When an iron-for-gallium substitution neighboring a vacancy on the nitrogen sublattice in GaN (gallium(III) nitride) (charge +3, spin 5/2, about C3v symmetry, nucleus: Ga with 4 N at 1.93 to 2.08 Å, 4.41 Å from the atom with the most spin) is calculated with PBEsol on HSE06 geometries, the ⁶⁹Ga nuclear quadrupole coupling eQV_zz/h is 29.8 MHz and the spin-up minus spin-down electron count in the atom's Voronoi cell is 0.023 electrons.